Q: What does r2SCAN+U give for Rb$_2$Co$_2$O$_5$ [No. 36]?
A: The formation energy per atom is -1.21 eV per atom.

Q: What does r2SCAN give for Zr$_5$Sb$_3$Se [No. 193]?
A: The formation energy per atom is -0.96 eV per atom.

Q: What does r2SCAN give for Cs2HfW(CN)6 [Fm-3m]?
A: The formation energy per atom is -0.44 eV per atom.

Task: estimate the r2SCAN result for Li3BeTeBr3 [P3m1].
Answer: formation energy per atom -1.38 eV per atom

Q: What does PBE0 give for CuMn$_2$Ge$_2$O$_6$(OH)$_4$ [No. 14]?
A: The formation energy per atom is -1.42 eV per atom.

Task: estimate the r2SCAN result for BaEuZn2Si2 [P-3m1].
Answer: formation energy per atom -0.52 eV per atom

Q: What does r2SCAN give for Mn$_2$Fe$_2$B [No. 57]?
A: The formation energy per atom is -0.06 eV per atom.

Q: What does r2SCAN give for ThFe2Ge2 [I4/mmm]?
A: The formation energy per atom is -0.42 eV per atom.

Measurements on UO3 (orthorhombic) find a formation enthalpy of -1223.8 kJ/mol (298 K).
Q: What does r2SCAN+rVV10 give for α-UO3 [P-3m1]?
A: The formation energy per atom is -3.20 eV per atom.

Task: estimate the r2SCAN result for Li$_3$LuIn$_2$Pb$_2$ [No. 47].
Answer: formation energy per atom -0.29 eV per atom

Task: estimate the r2SCAN result for LiIrAs [P4/nmm].
Answer: formation energy per atom -0.55 eV per atom

Q: What does r2SCAN give for LaLuIr4P4 [P4/mmm]?
A: The formation energy per atom is -0.95 eV per atom.